Computed values

AlSiO3(OH) [P2_1/c, No. 14]
functional: r2SCAN
remark: without LO-TO splitting
highest zone-center phonon frequency: 2966 cm⁻¹

LiSi2B [P42/nmc]
functional: r2SCAN
remark: without LO-TO splitting
highest zone-center phonon frequency: 699 cm⁻¹